{"compound": "Ir5 Ru1 Si4 Ta2", "space_group": "No. 139", "method": "TM", "remark": "doubtful: it includes the strain energy of another functional's geometry", "formation energy [eV/atom]": -0.68}